Simulation summary

PBEsol predicts that the band of the Si-H stretch of SiH bonded to three Mo (one mode per cell) at the reacting site before the step Cl* + SiH3* → SiH3Cl (earlier: SiH3Cl dissociates at its bond to Cl) on pristine Mo(110) slab (cell covering 1.1 square nanometres) has a mean bond length ⟨r⟩ of the stretching bonds of 1.500 Å.
BEEF-vdW on rescaled rev-vdW-DF2 geometries gives inward H diffusion at Rh(100) (weakest-bound of 9 H adatoms per supercell (15.5 atoms/nm²), from its preferred subsurface site in the top 2.15 Å to its preferred site 2.15 to 4.3 Å below the surface, others still adsorbed) (remark: not checked against measurements) an overall classical barrier height (ZPE excluded) of 0.35 eV.
ωB97X-D3(BJ) predicts that the transition state of the gas-phase oxidative addition MoCl4 + GeH4 → MoH(GeH3)Cl4 (singlet path) has an interatomic distance R(Ge-H) of the cleaving bond of 2.03 Å, a Ge-H Mayer bond order (breaking bond) of 0.13, a forming Mo–Ge bond length of 2.60 Å, a Mayer bond order of the forming Mo-Ge bond of 0.76, a forming Mo–H bond length of 1.65 Å and a Mayer bond order of the forming Mo-H bond of 0.78.
HISS gives the N vacancy neighboring a Hf atom occupying a Si lattice site (VN–HfSi) in beta-silicon nitride (nitrogen site having 3 silicon neighbours, mean distance 1.73 Å, excess of spin-up over spin-down worth 0 μB at charge -1 and 1 μB at charge -2, charge -2 relaxed to a metastable form) a ΔQ (-1/-2) of 1.47 amu^½ Å and a largest single-atom relaxation between charge states -1 and -2 of 0.09 Å.
harmonic transition-state theory on RPBE//rev-vdW-DF2 predicts that the reaction Zr(CH3CH(CH2)CH3)Br3* → Zr(CH3C(CH2)CH3)Br3* + H* on Al-terminated D023-ZrAl3(110) (remark: the barrier may be too low, as DFT didn't follow the whole path) has a base-10 logarithm of the forward reaction rate constant in s⁻¹ at 200 °C of 8.3, a base-10 logarithm of the forward reaction rate constant in s⁻¹ at 300 °C of 9.1, a base-10 logarithm of the forward reaction rate constant in s⁻¹ at 400 °C of 9.7 and a base-10 logarithm of the per-site reverse rate constant in s⁻¹ at 300 °C and unit coverages of 9.9.
CCSD(T)//ωB97X-D3(BJ) gives the metathesis reaction SiH2I2 + SiCl4 → SiHClI2 + SiHCl3 in the gas phase (remark: not checked against measurements) a reaction enthalpy ΔHr (298 K) of -1.6 kJ mol⁻¹.
r²SCAN+rVV10 on rev-vdW-DF2 geometries predicts that an ordered monolayer of the alkyne C12H5F17 (R-C≡CH → RCC* + ½ H2, R = 1H,1H,2H,2H-perfluorodecyl) on pristine (111) facet of Pt (remark: not checked against measurements; a small difference, which magnifies errors) has a differential reaction energy per molecule from 2.50 to 3.00 molecules/nm² (negative = favorable) of -2.9 eV and a differential reaction energy per molecule from 3.00 to 3.75 molecules/nm² (negative = favorable) of -0.4 eV.
r²SCAN+rVV10 predicts that the reaction Al-O + H2 → Al-H + H-O of one molecule with one Al-O bond in non-crystalline Al2SiO5 (final state of the reaction at one typical site: 1.76 Å bond, attacked Al with 4 O neighbors, leaving O with 3 Al neighbors, angles to the bond 114° and 128°) (remark: a learned potential made the glass; the attacked bond doesn't fully break) has a Bader charge on the attacked Al atom of 2.47 e, a Bader charge of the leaving oxygen of -1.54 e, a Bader charge q of the attacking H from the incoming molecule of -0.74 e and a Bader effective charge of the H atom that undergoes transfer of 0.67 e.
HISS gives a hollow-site C adatom dangling bond backed by three Si near the SiO2/4H-SiC interface on the polar faces (model 3) (0.5 Å into the amorphous SiO2 from interface 1, the Si face, (0001), of 4H-SiC against SiO2, total charge 0, reaction: C• + H2 → C-H + H) (remark: one path at one site in one model; the reactants have a lower arrangement; the products have a lower arrangement; the same calculation in HSE06 missed its lab check) an energy of the final state relative to the initial state of -0.35 eV.
TASK predicts that substitutional nitrogen (N_O) near the interface in an amorphous SiO2-on-InGaZnO4 stack, both layers amorphous (site in the amorphous SiO2 film, 0.3 Å off interface 1, bonds to 1 indium, 1 silicon and 1 zinc) (remark: one site in one model; a metastable level in HSE06; includes a wider rearrangement of the stack; not converged with the cell's size; the same calculation in HSE06 missed its lab check) has an Et − Ev (+3/+2), a-InGaZnO4 of 1.36 eV, an Et − Ev (+2/+1), a-InGaZnO4 of 0.71 eV and an Et − Ev (0/-1), a-InGaZnO4 of 1.35 eV.
LAK ΔSCF on r²SCAN geometries gives an O atom (neighbours Ga at 1.80 Å (which has 4 O), Ga at 1.92 Å (5 O), In at 2.10 Å (5 O); 2.4 Å from the defect) at an O vacancy holding one H (charge -1; as H on metal; the missing O was bonded to 1 In and 2 Ga; nearest metals Ga at 1.6 Å, In at 1.7 Å, Ga at 2.2 Å, Ga at 3.3 Å and In at 3.4 Å) in amorphous In-Ga oxide (In:Ga = 1:5) (remark: not checked against measurements; a learned potential made the glass; metals trap two of the electrons, and in HSE06 such forms are almost never as stable as charge +1; includes a lasting rearrangement of the glass; without the cell's charged background, about 0.2 eV higher per unit of positive charge) a core-electron binding energy shift ΔCEBE of O 1s from the O mean in the defect-free film of -0.57 eV.
r²SCAN predicts that interstitial Si near the interface of HfO2/SiO2 on Si(001) (2.6 Å into the amorphous SiO2 from interface 1, the upper (001) face of Si against SiO2, bonded to 2 O at charge +2, bonded to 1 O + 2 Si at charge -2, Fermi level at the VBM of Si, against Si) (remark: one site in one model; its depth differs with its charge; not checked against measurements) has a formation energy for a defect charge of +2 of 3.18 eV.
r²SCAN predicts that interstitial H near the interface of SiO2 on relaxed Si0.75Ge0.25(001) (8.6 Å into the Si0.75Ge0.25 from interface 1, bonded to 2 Si at charge +1, bonded to 1 Si at charge -1) (remark: one site in one model; a metastable level in HSE06; its depth differs with its charge; the same calculation in HSE06 missed its lab check) has a trap energy ET − EV for the 0/-1 transition, with respect to the Si0.75Ge0.25 valence band of 0.15 eV.
ωB97M-V//r²SCAN+rVV10 with a CCSD(T) cluster correction gives the ligand transfer F* + Al(CH3)2(OCH3) → OCH3* + AlF(CH3)2, which hands OCH3 to a top Si atom (originally bonded to 3 O and 1 F) on SiO2(101) (α-cristobalite) with 4.9 F nm⁻² (simulation cell with a 1.63 nm² cross-section parallel to the surface) (remark: r2SCAN+rVV10 missed its lab check on barriers; no saddle was found) an energy barrier from the adsorbed state of 0.87 eV and an overall barrier including desorption (largest rise from any state to a later one) of 0.87 eV.
r²SCAN predicts that an O atom (bonded to 1 In and 3 Zn; 2.97 Å from the defect) at an O vacancy with one H 2.6 Å away (charge -1; as H on metal; the missing O was bonded to 2 In and 2 Zn; the metals nearest to the vacant site are In at 1.6 Å, In at 1.9 Å, Zn at 2.6 Å, Zn at 2.7 Å and Zn at 2.9 Å) in amorphous In-Ga-Zn oxide (In:Ga:Zn = 5:1:6) (remark: not checked against measurements; a learned potential made the glass; it may ionize in a larger cell; metals trap two of the electrons, and in HSE06 such forms are almost never as stable as charge +1; without the cell's charged background, about 0.2 eV higher per unit of positive charge; with the core hole its sign may differ) has a ΔEB(O 1s, initial state) with respect to the pristine-film O average of -0.29 eV and an initial-state O 1s core-level binding energy shift relative to the same atom in the defect-free structure of -0.29 eV.
r²SCAN gives tungsten carbide in #187 (WC structure, strained along the (0001) normal, in-plane lattice vectors fixed) (remark: not checked against measurements; in r2SCAN an instability sets in before the peak) an ideal strength with lateral strains fixed at zero (first peak in true stress) of 112.0 GPa, an ε_eng at peak tensile stress of 27 % and an ideal strength σ_max normalised to the longitudinal elastic modulus of 0.112.
r²SCAN gives O-deficient, Tb-doped monoclinic ZrO2 (P21/c), 12.5% of cation sites holding Tb and 3.12% of O sites empty for charge neutrality (relaxed lattice parameters and positions (zero stress), one Zr28Tb4O62 SQS, no configurational averaging) (remark: not checked against measurements) a direction-averaged optical permittivity of 4.71.
r²SCAN gives substitutional W on the C site at the 90° Shockley partial dislocation in carbon in #227 (Burgers vector 1/6⟨112⟩, line along ⟨110⟩, glide plane (111), core structure: glide set, with the double-period reconstruction, one defect per 10.1 Å of line) (remark: this method missed its lab check in Si) a binding energy to the dislocation (positive = attractive) at a Fermi level 0.01 eV above the VBM of 5.50 eV and a binding energy to the dislocation (positive = attractive) at a Fermi level 3.88 eV above the VBM of 6.71 eV.
RPBE//rev-vdW-DF2 gives the dissociation of adsorbed Ni(C2H4)Cl into adsorbed NiCl and C2H4 on the Al-terminated NiAl(100) surface (remark: this method puts whole depositions too far uphill) a reaction energy relative to isolated adsorbed species, without coadsorbate interactions of -0.37 eV.
PBEsol on HSE06 geometries predicts that a Zn atom occupying a Si lattice site (ZnSi) in 3C-silicon carbide (3C polytype, charge +1, spin 3/2, about Td symmetry, nucleus: C with 4 Si at 1.89 Å, 2.95 Å from the atom with the most spin, mean of 12 alike) has an isotropic ¹³C hyperfine coupling constant of 2.35 MHz, an axial component b of the carbon-13 hyperfine tensor (A∥ = a + 2b) of 1.80 MHz and a spin density integrated over the atom's Voronoi cell of 0.051 electrons.
PBEsol on HSE06 geometries predicts that a Se substitutional neighboring a Sb substitutional (SeSi–SbSi) in silicon (charge 0, spin 1/2, about C3v symmetry, nucleus: Si with 4 Si at 2.36 Å, 3.67 Å from the atom with the most spin, mean of 6 alike) (remark: probably depends on the cell's size) has a spin density integrated over the atom's Voronoi cell of 0.012 electrons.
HSE06 gives H_i near the interface between amorphous SiO2 and β-Ga2O3(010) (2.1 Å into the β-Ga2O3 from interface 2, bonded to 1 O at charge +1, bonded to 1 O at charge -1) (remark: one site in one model) a net spin magnetic moment in charge state +1 of 0.00 Bohr magnetons, a nearest-neighbor distance of the H atom, to O, charge state +1 of 0.981 Å and an IAO charge of the H atom, charge state +1 of 0.39 e.
r²SCAN gives Cu in Fm-3m (in shear on (001) along [110], other stresses relaxed) (remark: past the first instability in r2SCAN) a true shear stress at a shear strain of 14% of 9.27 GPa.
HSE06 predicts that a Zr atom occupying an Al lattice site neighboring a Ti atom occupying an Al lattice site (ZrAl–TiAl) in aluminum nitride (charge -1, spin 1/2, about Cs symmetry, nucleus: Al with 4 N at 1.84 to 1.90 Å, 3.27 Å from the atom with the most spin, mean of 2 alike) (remark: the ground state is unsure; the isotropic part lacks core polarization) has an isotropic ²⁷Al HFCC of 16.2 MHz and a ²⁷Al dipolar hyperfine coupling b (A∥ = a_iso + 2b) of 1.02 MHz.
r²SCAN predicts that bromine-doped cubic-phase ZnS (F-43m) (Br on 3.12% of S sites, 8.0×10²⁰ Br atoms per cm³) (regular array of uncharged dopant atoms, r2SCAN-optimized cell of the undoped host, site point group -43m) (remark: not checked against measurements) has a mean nearest-neighbour distance of bromine of 2.622 Å, a magnitude of the Br off-centring from the lattice site of 0.00 Å and an average nearest-neighbor distance of the replaced atom in the undoped crystal of 2.334 Å.
r²SCAN gives substitutional Ge on the As site at the As-core 90° Shockley partial in gallium arsenide in #216 (Burgers vector 1/6⟨112⟩, line along ⟨110⟩, glide plane (111), core structure: glide set, with the double-period reconstruction, one defect per 16.0 Å of line) a shortest interatomic distance from Ge in the bulk crystal (charge state -1) of 2.40 Å and a q_Löwdin(Ge), bulk, defect charge -1 of -0.16 e.
PBEsol predicts that the band of the O-H stretch of hydrogen-bonded OH bonded to two Hf (the lower in wavenumber of 2 such; one mode per cell) at the reacting site before the step O-H* + O-HfCl3* → (O)2HfCl2* + HCl (earlier: HfCl4 binds at O-H and loses Cl as HCl; one surface proton had also moved) on hydroxylated monoclinic HfO2(001) slab carrying 7.6 bridging OH groups per square nanometer (cell covering 1.1 square nanometres) (remark: such values missed their lab check in r2SCAN+rVV10) has an ω_harm of 2739 cm⁻¹.
RPBE on r²SCAN+rVV10 geometries predicts that a shorted capacitor of wurtzite Al0.86Sc0.14N (0001) between Al(111) electrodes (8 cation planes thick, ordered alloy with zigzag chains of the rarer cation, fcc Al strained to fit the film, abrupt single-domain model) (remark: not checked against measurements; an electrode reconstructed) has an electric field in the film perpendicular to the interfaces (positive in the polarisation direction) of 1.3 MV/cm.
optB86b-vdW on r²SCAN geometries predicts that a Zn atom occupying a Ti lattice site (ZnTi) in TaTiN2 in #141 (ordered phase of the alloy) (remark: not checked against measurements) has a dissolution energy of Zn with elemental bulk Zn and Ti as reference states of 3.67 eV.
harmonic transition-state theory on r²SCAN+rVV10//rev-vdW-DF2 predicts that the reaction C2H2* + O* → CHC* + OH* on Ir(100) (remark: the same calculation in rev-vdW-DF2 missed its lab check on barriers) has a log10 of the forward reaction rate per site in s⁻¹ at unit coverages and 200 °C of -0.2, a log10 of the forward reaction rate per site in s⁻¹ at unit coverages and 300 °C of 2.1, a log10 of the forward reaction rate per site in s⁻¹ at unit coverages and 400 °C of 3.7 and a base-10 logarithm of the per-site reverse rate constant in s⁻¹ at 300 °C and unit coverages of 2.6.
HSE06 gives substitutional zinc (Zn_Hf) near the interface in an amorphous HfO2-on-In3GaZn2O8 stack, both layers amorphous (2.5 Å into amorphous HfO2 from interface 2, site bonded to 7 O, EF at the VBM of amorphous In3GaZn2O8, vs hcp Zn and hcp Hf) (remark: one site in one model; includes a wider rearrangement of the stack; a hybrid's energy for a metal is a doubtful reference; not checked against measurements) a formation energy for a defect charge of 0 of 9.34 eV.
LDA predicts that antipolar Pbca HfO2 with a cation-site Sr fraction of 3.12% and O-site vacancy fractions of 1.56% compensating plus 1.56% uncompensated (relaxed lattice parameters and positions (zero stress), one Hf31SrO62 SQS, no configurational averaging) (remark: not checked against measurements) has a theoretical E_gap (counting any defect levels) of 1.42 eV.